{"compound": "osmium (Os)", "space_group": "No. 194", "system": "self-supporting film (orientation (0001), thickness 1.08 nm), 5 atomic layers thick, top surface covered by an ordered fluorine overlayer at 7.7 atoms nm⁻², T = 300 K, current ∥ [11-20]", "method": "PBEsol + non-self-consistent spin-orbit coupling on rescaled r2SCAN geometries", "remark": "not checked against measurements", "Sharvin conductance per width G_Sh/W at a Fermi-level offset of -0.2 eV [G₀/nm]": 13.4, "Sharvin conductance per width G_Sh/W at a Fermi-level offset of -0.1 eV [G₀/nm]": 13.8, "Sharvin conductance per width G_Sh/W at a Fermi-level offset of +0.1 eV [G₀/nm]": 15.5, "Sharvin conductance per width G_Sh/W at a Fermi-level offset of +0.2 eV [G₀/nm]": 16.5}
{"compound": "ditantalum nitride (Ta2N)", "space_group": "No. 164", "system": "self-supporting film (orientation (0001), thickness 0.49 nm), 3 atomic planes, Ta termination top and bottom, bulk-truncated d_12(Ta–N) = 1.26 Å, 300 K, I ∥ [1-100]", "method": "PBEsol + non-self-consistent spin-orbit coupling on rescaled r2SCAN geometries", "remark": "not checked against measurements", "ballistic conductance per unit width G/W [G₀/nm]": 5.58, "conductance per unit cross-section in the ballistic limit [×10¹⁵ S/m²]": 0.887, "Sharvin conductance per unit area relative to the bulk value": 1.35, "(σ/τ)/(σ/τ)_bulk at equal constant τ": 1.27}
{"compound": "Al3Ir", "space_group": "No. 194", "system": "self-supporting film (orientation (11-20), thickness 0.64 nm), 3 atomic layers thick, [0001] transport direction, T = 300 K", "method": "PBEsol + non-self-consistent spin-orbit coupling on rescaled r2SCAN geometries", "remark": "not checked against measurements", "Sharvin conductance per width G_Sh/W at a Fermi-level offset of -0.2 eV [G₀/nm]": 2.97, "Sharvin conductance per width G_Sh/W at a Fermi-level offset of -0.1 eV [G₀/nm]": 2.79, "Sharvin conductance per width G_Sh/W at a Fermi-level offset of +0.1 eV [G₀/nm]": 3.19, "Sharvin conductance per width G_Sh/W at a Fermi-level offset of +0.2 eV [G₀/nm]": 2.78}
{"compound": "Ni", "space_group": "Fm-3m", "system": "free-standing 3 nm thick (111) film, 15 atomic layers, 300 K, current along [10-1]", "method": "RPBE on rescaled PBEsol geometries", "remark": "not checked against measurements", "ballistic conductance per unit width G/W [G₀/nm]": 60.0, "conductance per unit cross-section in the ballistic limit [×10¹⁵ S/m²]": 1.51, "Sharvin conductance per unit area relative to the bulk value": 0.867, "(σ/τ)/(σ/τ)_bulk at equal constant τ": 0.846, "majority-spin ballistic conductance fraction G_maj/(G_maj + G_min) [%]": 33}
{"compound": "titanium (Ti)", "space_group": "No. 194", "system": "self-supporting film (orientation (0001), thickness 0.46 nm), 2 atomic layers thick, [11-20] transport direction, T = 300 K", "method": "RPBE on rescaled r2SCAN geometries", "remark": "not checked against measurements", "ballistic conductance per unit width G/W [G₀/nm]": 3.04, "conductance per unit cross-section in the ballistic limit [×10¹⁵ S/m²]": 0.503, "Sharvin conductance per unit area relative to the bulk value": 0.811, "(σ/τ)/(σ/τ)_bulk at equal constant τ": 0.654, "fraction of the ballistic conductance carried by the more conductive spin channel [%]": 50}
{"compound": "copper dialuminide (CuAl2)", "space_group": "No. 140", "system": "self-supporting film (orientation (100), thickness 0.8 nm), 8-layer slab, Al-terminated on both sides, outermost Al–Al interlayer spacing 1.09 Å before relaxation, ordered N adlayer on the top surface at 3.5 atoms/nm², transport along [001] at 300 K", "method": "PBEsol on rescaled r2SCAN geometries", "remark": "not checked against measurements; partly reconstructed from the ideal cut", "ballistic conductance per unit width G/W [G₀/nm]": 5.35, "conductance per unit cross-section in the ballistic limit [×10¹⁵ S/m²]": 0.518, "Sharvin conductance per unit area relative to the bulk value": 0.453, "(σ/τ)/(σ/τ)_bulk at equal constant τ": 0.229, "ballistic conductance relative to the clean film along the same crystal direction": 0.639}
{"compound": "zirconium disilicide (ZrSi2)", "space_group": "No. 63", "system": "self-supporting film (orientation (110), thickness 1.91 nm), 32 atomic layers, symmetric Si termination, as-cut d_12 = 0.37 Å to the subsurface Si layer, T = 300 K, I ∥ [001]", "method": "r2SCAN", "remark": "not checked against measurements", "Sharvin conductance per width G_Sh/W at a Fermi-level offset of -0.2 eV [G₀/nm]": 5.44, "Sharvin conductance per width G_Sh/W at a Fermi-level offset of -0.1 eV [G₀/nm]": 5.91, "Sharvin conductance per width G_Sh/W at a Fermi-level offset of +0.1 eV [G₀/nm]": 5.30, "Sharvin conductance per width G_Sh/W at a Fermi-level offset of +0.2 eV [G₀/nm]": 5.49}
{"compound": "purple gold (AuAl2)", "space_group": "No. 225", "system": "self-supporting film (orientation (111), thickness 0.35 nm), 3 atomic planes, Al termination top and bottom, bulk-truncated d_12(Al–Au) = 0.87 Å, 300 K, I ∥ [1-21]", "method": "r2SCAN", "remark": "not checked against measurements", "Sharvin conductance per width G_Sh/W at a Fermi-level offset of -0.2 eV [G₀/nm]": 4.50, "Sharvin conductance per width G_Sh/W at a Fermi-level offset of -0.1 eV [G₀/nm]": 4.48, "Sharvin conductance per width G_Sh/W at a Fermi-level offset of +0.1 eV [G₀/nm]": 4.30, "Sharvin conductance per width G_Sh/W at a Fermi-level offset of +0.2 eV [G₀/nm]": 3.79}